[PBE+D3(BJ)] triclinic ordered ZrBr₁.₅Cl₂.₅ (space group #1): ⟨dNN⟩ for Br = 2.533 Å
[rev-vdW-DF2] orthorhombic lead selenide (space group #63), nanosheet, 2L: energy of cleavage = 0.4 J m-2
[DFT-PBE] tetragonal SnSi₂Ge₃ (space group #119), neutral vacancy on the tin sublattice, vs. pure elements, 30 atoms/cell (remark: doubtful: it includes the strain energy of another functional's geometry): defect formation energy = 0.8 eV
[DFT-HSE06] orthorhombic strontium magnesium fluoride (space group #36), sodium atom occupying a magnesium lattice site, 1-in-4 replacement: computed largest spacing between adjacent energy levels near the Fermi level = 8.230 eV, computed electronic gap between occupied and empty levels = 0.115 eV, total spin magnetic moment of the cell = 1 Bohr magnetons, maximum atom-resolved spin moment = 0.266 Bohr magnetons
[DFT-PBE] trigonal HgZnSeS (space group #156): cell volume per atom = 25 Å³/atom
[DFT-HSE06] Mg5S3Se2 (space group Cm), (010) surface, 8.2 Å film: electron affinity χ = 3.0 eV
[DFT-PBE] rhombohedral ordered Ga₀.₅Al₀.₅Sb (space group #160), (112̄0) facet, 4.4 Å thick film: surface formation energy = 0.4 J m-2
[rev-vdW-DF2] trigonal WMoS₂Te₂ (space group #156): cell parameter a = 3.347 Å, lattice constant c = 13.10 Å
[rev-vdW-DF2] monoclinic ordered MoS₀.₇₅Te₁.₂₅ (space group #6): orientationally averaged effective hole mass (harmonic average) = 1.829 mₑ
[DFT-PBE] PbSi4C5 (space group R3m): cell parameter a = 3.219 Å, lattice constant c = 39.97 Å
[DFT-PBE] Cu₂Te₄BrCl, nanosheet (remark: doubtful): cell parameter a = 5.262 Å
[r2SCAN+rVV10] trigonal SnPtSe₄ (tin platinum selenide) (space group #164), chromium atom occupying a platinum lattice site, 1-in-4 replacement: density of electronic states g(E) within roughly 0.4 eV on either side of the Fermi level = 0.208 states/eV per atom, spin polarization around the Fermi energy = 11.21 %, total spin magnetic moment of the cell = 2.758 Bohr magnetons, maximum atom-resolved spin moment = 2.944 Bohr magnetons